1. MnSe (Amm2, #38), As_Se defect (5-fold site), substitution level 1/12: DFT (PBEsol) (remark: doubtful) cell spin magnetic moment 0.258 μB, largest single-site spin moment (m_max) 3.565 μB
2. TaVO5 (Pmc21, #26), neutral v_O defect (site 2 of 5), simulation box of 28 atoms: DFT (r2SCAN) cell spin magnetic moment 2 μB, largest single-site spin moment (m_max) 0.369 μB
3. zinc-blende GaN (F-43m), Co substituting for Ga, 1 in 16: DFT (PBEsol) cell spin magnetic moment 4 μB, largest single-site spin moment (m_max) 2.550 μB
4. OsO2Cl2, I_Cl defect in a sheet, substitution level 1/8: HISS (remark: doubtful) cell spin magnetic moment 7.5 μB, largest single-site spin moment (m_max) 0.977 μB
5. Ga8RhSe7 (C2/m, #12), near configuration: WC (remark: doubtful) cell spin magnetic moment 0.015 μB, largest single-site spin moment (m_max) 0.005 μB
6. LaFBrI (R3m, #160), S_I defect, substitution level 1/7: DFT (LDA) cell spin magnetic moment 0.985 μB, largest single-site spin moment (m_max) 0.478 μB
7. ThTl2F6 (P-62m, #189), neutral V_F defect (1-fold site), simulation box of 27 atoms: DFT (PBEsol) (remark: doubtful: the moment doesn't fit the electron count, so bands are partly filled on this k-mesh) cell spin magnetic moment 0.550 μB, largest single-site spin moment (m_max) 0.032 μB
8. B-type Sc2O3 (C2/m, #12), Fe_Sc defect (site 3 of 3), substitution level 1/12: r2SCAN+rVV10 cell spin magnetic moment 5 μB, largest single-site spin moment (m_max) 3.970 μB
9. CrAl (Pnma, #62), neutral V_Cr defect (next to 8 Al and 6 Cr), simulation box of 32 atoms: DFT (r2SCAN) (remark: doubtful: the moment doesn't fit the electron count, so bands are partly filled on this k-mesh) cell spin magnetic moment 5.833 μB, largest single-site spin moment (m_max) 3.006 μB
10. LaBiAl2O6 (Imm2, #44), P_O defect (site 2 of 3), 16.7% P-doped: hybrid DFT (HSE06) (remark: doubtful) cell spin magnetic moment 0.250 μB, largest single-site spin moment (m_max) 0.073 μB
11. Cu2FeSiSe4 (Fmm2, #42), Sb_Si defect, substitution level 1/4: DFT (r2SCAN) (remark: doubtful: the moment doesn't fit the electron count, so bands are partly filled on this k-mesh) cell spin magnetic moment 0.603 μB, largest single-site spin moment (m_max) 3.393 μB
12. In3GaSeS3 (Pm), neutral In vacancy (next to 1 In, 2 S and 1 Se), 32-atom cell: DFT (PBEsol) (remark: doubtful: it relaxed to a cell whose proportions differ from the given one's by over 8%) cell spin magnetic moment 0.231 μB, largest single-site spin moment (m_max) 0.063 μB
13. MgIn2GeN4 (I-42m, #121), Cu_Mg defect, substitution level 1/5: TASK cell spin magnetic moment 1 μB, largest single-site spin moment (m_max) 0.512 μB
14. MgCdZn3O5 (Cm, #8), neutral V_Zn defect (site 2 of 3), simulation box of 30 atoms: DFT (r2SCAN) cell spin magnetic moment 2 μB, largest single-site spin moment (m_max) 0.278 μB
15. ScNi5 (P6/mmm, #191), Al_Ni defect (6-fold site), 3.33% Al-doped: DFT (r2SCAN) (remark: doubtful) cell spin magnetic moment 9.142 μB
16. rock-salt PbTe (Fm-3m, #225), Re_Pb defect, 6.25% Re-doped: optB86b-vdW (remark: doubtful: the moment doesn't fit the electron count, so bands are partly filled on this k-mesh) cell spin magnetic moment 1.212 μB, largest single-site spin moment (m_max) 0.849 μB
17. kagome-staircase Ni3V2O8, Mo_V defect, substitution level 1/4: DFT (r2SCAN) cell spin magnetic moment 11 μB, largest single-site spin moment (m_max) 1.634 μB
18. L12 CrPt3 (Pm-3m), Sn substituting for Cr, 1 in 8: HSEsol (remark: doubtful) cell spin magnetic moment 23.26 μB
19. MgLu2TiO6 (P21/c), Sc substituting for Ti, 1 in 4: DFT (PBEsol) (remark: doubtful) cell spin magnetic moment 0.491 μB, largest single-site spin moment (m_max) 0.040 μB
20. K4H2ClBr (P2/m, #10), neutral V_Br defect, simulation box of 32 atoms: DFT (PBEsol) cell spin magnetic moment 1 μB, largest single-site spin moment (m_max) 0.020 μB
21. Mo3S5Te, neutral V_Mo defect (next to 6 S) in a sheet, simulation box of 27 atoms: MS0 (remark: doubtful: the moment doesn't fit the electron count, so bands are partly filled on this k-mesh) cell spin magnetic moment 2.5 μB, largest single-site spin moment (m_max) 0.203 μB
22. CsInBr2 (C2/c, #15), neutral V_Br defect, simulation box of 32 atoms: DFT (PBEsol) cell spin magnetic moment 1 μB, largest single-site spin moment (m_max) 0.160 μB
23. BiNiF6 (R-3, #148), Mn_Ni defect, substitution level 1/4: r2SCAN+rVV10 (remark: doubtful) cell spin magnetic moment 8.325 μB
24. ScIn4AlN6 (C2, #5), neutral V_N defect (next to 3 In and 1 Sc), simulation box of 36 atoms: DFT (r2SCAN) cell spin magnetic moment 1 μB, largest single-site spin moment (m_max) 0.085 μB
25. Na3VO3S (R3c, #161), Cl_S defect, substitution level 1/4: DFT (r2SCAN) cell spin magnetic moment 0.999 μB, largest single-site spin moment (m_max) 0.830 μB
26. chalcopyrite CuAlSe2, Ru_Cu defect, substitution level 1/8: DFT (r2SCAN) cell spin magnetic moment 3 μB, largest single-site spin moment (m_max) 2.056 μB
27. Cs2TlVSe4 (I-42m), Cd substituting for Tl, 1 in 4: DFT (LDA) cell spin magnetic moment 1 μB, largest single-site spin moment (m_max) 0.519 μB
28. Ag3CuF8 (R-3m), Zn substituting for Cu, 1 in 4: DFT (PBEsol) (remark: doubtful) cell spin magnetic moment 0.489 μB, largest single-site spin moment (m_max) 0.630 μB
29. In2Al3N5 (R3m, #160), neutral V_N defect (site 4 of 5), simulation box of 40 atoms: DFT (r2SCAN) (remark: doubtful) cell spin magnetic moment 0.500 μB, largest single-site spin moment (m_max) 0.018 μB
30. β′-MoO3, Rh_Mo defect (site 2 of 2), substitution level 1/8: DFT (PBEsol) cell spin magnetic moment 3 μB, largest single-site spin moment (m_max) 0.949 μB
31. Sc3MnAl3Si2 (P31m, #157), neutral V_Sc defect, simulation box of 27 atoms: DFT (PBEsol) (remark: not the ground state; doubtful) cell spin magnetic moment 5.717 μB
32. Cs2NaFeBr6 (I4/mmm, #139), neutral V_Br defect, simulation box of 30 atoms: DFT (PBEsol) (remark: not the ground state) cell spin magnetic moment 14 μB, largest single-site spin moment (m_max) 3.755 μB